First-principles data

PBEsol predicts that Rb2Cu2TiS4 (P42/mcm) has an electron band mass of 0.81 m_0. PBEsol gives GeS2 (Ibam) an electron band mass of 0.62 m_0. PBEsol+D3(BJ) gives Kr (P63/mmc) a theoretical electronic band gap of 7.15 eV. Measurements on Kr (solid) find a band gap of 11.6 eV (ionization to conduction band bottom). AM05 gives Mg4Sn3S7 (Imm2) (P = 1 GPa) a theoretical direct gap Eg,dir of 0.695 eV. HSE06 gives Pt2In (P63/mmc) (at 15 GPa) a N(E) within ~0.2 eV of EF of 0.203 states/eV per atom. r2SCAN predicts that ZrIr6Al (P4/mmm) has a N(E) within ~0.2 eV of EF of 0.807 states/eV per atom, a G_Hill of 132.1 GPa, an aggregate Young's modulus Y (VRH) of 344.9 GPa, a second-order elastic constant C11 of 394.6 GPa, a second-order elastic constant C12 of 242.3 GPa and a second-order elastic constant C13 of 246.1 GPa. r2SCAN gives Zn4MnSe4Te (I-4) (cell parameters taken from Cd4MnSe4Te) a second-order elastic constant C44 of 24.43 GPa, a maximum atom-resolved spin moment of 4.624 μ_B, a Hill-averaged Poisson ratio of 0.159, a longitudinal wave velocity of the polycrystalline aggregate of 3.456 km/s, a shear sound speed (polycrystalline) of 2.201 km/s and a Debye temperature from elastic wave velocities of 233.8 K. r2SCAN predicts that Rh3MnAs4 (Pm) has an enthalpy of formation of -0.48 eV/atom. SevenNet-0 (machine-learned potential) gives kotulskite (PdTe) (P63/mmc) (+2.25% shear strain between [1-100] and [0001]) a wavenumber of the lowest-lying optical phonon at the Brillouin zone centre (negative if imaginary) of 44.01 cm-1. OFR2 gives RhNiZnGa (F-43m) ((110)-plane biaxial strain: +2.4%) a theoretical electronic band gap of 0.00 eV. rSCAN predicts that MgCu2-type TmAl2 has a near-EF spin polarization of -79.35 % and a maximum atom-resolved spin moment of 1.526 μ_B. LDA predicts that cinnabar-type HgSe (P3221) (P = 2 GPa) has an orientationally averaged effective hole mass (harmonic average) of 0.476 m_0. When HgSe (zinc blende, F-43m) at ambient pressure is measured, the hole mass is 0.78 m_e (single value).